First-principles data

* MgZrN2 (P63/mmc): r2SCAN shear modulus G 63 GPa, elastic modulus (E) 170 GPa
* intermetallic CaTlBi$_{2}$ (P4/mmm, No. 123): r2SCAN shear modulus G 14 GPa, elastic modulus (E) 39 GPa
* Cu$_{2}$AgPTe$_{4}$ (I$\bar{4}$2m, No. 121): r2SCAN+rVV10 shear modulus G 21 GPa, elastic modulus (E) 57 GPa
* calcium ruthenium oxide (Ca$_{6}$RuO$_{8}$) (Fm$\bar{3}$m, No. 225): r2SCAN shear modulus G 71 GPa, elastic modulus (E) 176 GPa
* Co₂ZnB (C2/m): r2SCAN+rVV10 shear modulus G 99 GPa, elastic modulus (E) 254 GPa
* neodymium nickel germanide (NdNiGe$_{2}$) (Cmcm, No. 63): r2SCAN shear modulus G 55 GPa, elastic modulus (E) 140 GPa
* rocksalt SnAs: r2SCAN+rVV10 shear modulus G 44 GPa, elastic modulus (E) 110 GPa
* YSb$_{3}$Se$_{6}$ (R3m, No. 160): r2SCAN shear modulus G 16 GPa, elastic modulus (E) 40 GPa
* Sc16Cu32Ga15P (Im-3m): r2SCAN shear modulus G 38 GPa, elastic modulus (E) 104 GPa
* strontium neodymium manganese oxide (Sr$_{3}$NdMn$_{2}$O$_{8}$) (Amm2, No. 38): r2SCAN shear modulus G 81 GPa, elastic modulus (E) 204 GPa
* bismuth magnesium tin oxide (Bi$_{2}$MgSnO$_{6}$) (P2$_{1}$/c, No. 14): r2SCAN shear modulus G 69 GPa, elastic modulus (E) 179 GPa
* intermetallic Sr$_{3}$CaAg$_{4}$ (Pm, No. 6): r2SCAN shear modulus G 15 GPa, elastic modulus (E) 38 GPa
* sarcopside Fe3(PO4)2 (P21/c): r2SCAN+U shear modulus G 43 GPa, elastic modulus (E) 113 GPa
* Ta5Sb4 (I4/m): r2SCAN shear modulus G 59 GPa, elastic modulus (E) 150 GPa
* spinel CrLiGeO$_{4}$ (Imma, No. 74): r2SCAN+U+rVV10 shear modulus G 89 GPa, elastic modulus (E) 223 GPa
* AgGe$_{7}$Te$_{16}$ (I$\bar{4}$, No. 82): r2SCAN+rVV10 shear modulus G 11 GPa, elastic modulus (E) 29 GPa